Computed values

| formula | case | functional | shortest adsorbate-to-substrate C–Ir bond distance [Å] |
|---|---|---|---|
| C adatom on Ir(111) precovered with 3.9 N atoms per nm² | 1.03 nm² surface supercell | rev-vdW-DF2 | 1.94 |